[r2SCAN+rVV10] unsupported 10-cation-layer (101) slab cleaved from ferroelectric o-HfO2 (Pca21), bulk P ∥ c, clean slab (remark: not checked against measurements; it may have no barrier to the lower form; only metastable; the k-mesh can miss a band edge): electron affinity (from the bulk band edge, polarization's positive face) = -0.01 eV, electron affinity (from the bulk band edge, polarization's negative face) = 3.55 eV
[harmonic transition-state theory on optB88-vdW//rev-vdW-DF2] TaN(10-11) surface reaction Ta(NH)I* → Ta(NH)* + I* (ε phase, N-terminated slab) (remark: the same calculation in rev-vdW-DF2 missed its lab check on barriers): log10 of the forward rate constant in s⁻¹ (200 °C) = 10.0, log10 of the forward rate constant in s⁻¹ (300 °C) = 10.4, log10 of the forward rate constant in s⁻¹ (400 °C) = 10.7, log10 of the backward rate constant in s⁻¹ (300 °C, per site at unit coverages) = 10.5
[r2SCAN] GaN (P6_3mc), (10-10) cleavage, wurtzite-type, cleavage plane between layers spaced 1.84 Å apart, exposing gallium and nitrogen on each face (remark: on a k-mesh that may miss the band edges): calculated band gap (at a rigid opening of 0.15 Å) = 2.25 eV, calculated band gap (at a rigid opening of 0.3 Å) = 2.16 eV, calculated band gap (at a rigid opening of 0.45 Å) = 2.06 eV, calculated band gap (at a rigid opening of 0.6 Å) = 1.93 eV, calculated band gap (at a rigid opening of 0.8 Å) = 1.75 eV, calculated band gap (at a rigid opening of 1.05 Å) = 1.53 eV
[ωB97M-V//ωB97X-D3(BJ)] the gas-phase ion-pair formation e⁻ + FSO3H → SO2F⁺ + OH⁻ + e⁻, parent molecule: fluorosulfonic acid (remark: not checked against measurements): thermochemical threshold energy at 0 K = 12.83 eV
[ωB97X-D3(BJ)] gaseous BaCl, name: barium monochloride: zero-point energy = 0.019 eV, harmonic wavenumber = 308 cm-1
[scalar-relativistic LDA] an isolated pair of neutral Mn and Ta atoms, lowest electronic state found, relative to the separate atoms (remark: not checked against measurements): interaction energy (0.7 Å apart) = 655.0 eV, interaction energy (0.8 Å apart) = 360.0 eV, interaction energy (0.9 Å apart) = 201.7 eV
[r2SCAN] RuSi (Pm-3m), W on Ru's site (remark: not checked against measurements): formation energy relative to that of W's most stable site (extreme Ru-rich limit, where a native defect costs no energy) = 0.00 eV, formation energy relative to that of W's most stable site (extreme Si-rich limit, where a native defect costs no energy) = 0.00 eV, formation energy relative to that of W's most stable site (chemical potentials midway between their two extremes) = 0.00 eV
[optB88-vdW//r2SCAN+rVV10] amorphous SiO2 with 4.1 OH/nm², reaction [C5H13O2Si]* + Ru(chd)(CO)3 → [C5H13O2Si]Ru(chd)(CO)2* + CO (Ru(chd)(CO)3 = tricarbonyl(1,3-cyclohexadiene)ruthenium) at a full inhibitor layer of trimethoxy(propyl)silane (bound by Si(nPr)(OMe)3 + H* → SiC5H13O2* + CH4O; 2.8 per nm²), cell footprint 1.45 nm² (remark: not checked against measurements; one patch of a glass that a learned potential made; the slab has a lower form): reaction energy (from the separated reactants to the adsorbed products) = 0.84 eV, reaction energy (from the separated reactants to the separated products) = 1.02 eV
[rev-vdW-DF2//r2SCAN+rVV10] Si(001)-(2×1):H, reaction SnH4(g) + H* → SnH3* + H2(g) (exchange with a surface group; the two bonds swap partners) at a surface Ge atom next to Ge, cell cross-section 2.36 nm² parallel to the surface (remark: not checked against measurements): activation barrier (from the adsorbed state) = 1.58 eV, transition-state energy (relative to the separated reactants) = 1.37 eV, reverse barrier (from the adsorbed products) = 2.08 eV, overall barrier (largest rise from any state to a later one, desorption included) = 1.58 eV
[r2SCAN + SOC + Boltzmann transport] Mo2CoB2 (Immm) (remark: the same calculation in r2SCAN missed its lab check): phonon-limited resistivity at 295 K (along a) = 21.1 μΩ cm, phonon-limited resistivity at 295 K (along b) = 16.4 μΩ cm, phonon-limited resistivity at 295 K (along c) = 27.1 μΩ cm, phonon-limited resistivity at 295 K (averaged over directions) = 20.6 μΩ cm
[r2SCAN+rVV10] H-covered 3C-SiC(001)-2×1, reaction CH3(g) + H* → CH4(g) (abstraction by a radical) at a surface Si atom, cell cross-section 1.52 nm² parallel to the surface (remark: this method missed its lab check on barriers): activation barrier (from the adsorbed state) = 0.18 eV, transition-state energy (relative to the separated reactants) = 0.04 eV, reverse barrier (from the adsorbed products) = 1.08 eV, overall barrier (largest rise from any state to a later one, desorption included) = 0.18 eV
[rev-vdW-DF2] reaction NbCl2* + H* → NbCl* + HCl* on Si-terminated NbSi2(10-12): Nb-Cl distance in the transition state (breaking bond) = 3.30 Å, Cl-H distance in the transition state (forming bond) = 1.43 Å, magnitude of the transition state's imaginary frequency (rigid slab) = 116 cm-1, net Bader charge on the adsorbate in the transition state = 0.32 e, zero-point correction to the forward barrier = -0.07 eV
[ωB97M-V//ωB97X-D3(BJ)] gaseous Nb(NEt2), name: (diethylamido)niobium (remark: not checked against measurements): vertical ionization energy = 5.92 eV, adiabatic ionization energy (the cation is rearranged) = 5.56 eV, vertical electron affinity = 0.50 eV, adiabatic electron affinity = 0.60 eV, anion vertical detachment energy = 0.61 eV
[r2SCAN] amorphous In-Ga-Zn-O (In:Ga:Zn = 4:2:3), O atom (bonded to 2 In, 1 Ga and 1 Zn; 2.79 Å from the defect) at an O vacancy holding two H (charge +2; as one H on metal and a hydroxyl; the missing O was bonded to 4 In; nearest metals In at 2.1 Å, In at 2.3 Å, In at 2.6 Å, In at 2.6 Å and In at 3.3 Å) (remark: not checked against measurements; a learned potential made the glass; without the cell's charged background, about 0.2 eV higher per unit of positive charge; with the core hole its sign may differ): initial-state O 1s binding-energy shift (relative to its element's mean in the defect-free film) = 0.14 eV, initial-state O 1s binding-energy shift (relative to the same atom without the defect) = 0.27 eV
[RPBE//rev-vdW-DF2] SiH transfer from adsorbed cyclo[C(CH2CH3)(SiH)CHCHCHCH] to the Si-terminated IrSi(011) surface (axes b < a < c) to leave adsorbed EtCp (remark: not checked against measurements): reaction energy (each species adsorbed separately) = -0.13 eV
[ωB97M-V//ωB97X-D3(BJ)] Br⁺ elimination from SiF2ClBr⁺ in vacuum to yield SiF2Cl (remark: not checked against measurements): dissociation energy at 0 K = 4.59 eV